- amorphous SiO2 surface with an OH density of 4.1 nm⁻², reaction O-H* + Ru(tmm)(CO)3 → O-Ru(CO)3(tmm·H)* (Ru(tmm)(CO)3 = tricarbonyl(trimethylenemethane)ruthenium) at a full inhibitor layer of HCOOH (bound by HCOOH + OH* → CHO2* + H2O; 4.1 per nm²), less one molecule per cell,, 1.45 nm² cell: HSE06-D3(BJ)//r²SCAN+rVV10 (remark: not checked against measurements; one patch of a glass that a learned potential made; the slab has a lower form) ETS − E(separated reactants) 0.83 eV, barrier height measured from the adsorbed state 1.42 eV, ETS(inhibited) − ETS(uninhibited), each at its best site 0.71 eV, reaction energy to the adsorbed products, relative to the separated reactants 0.05 eV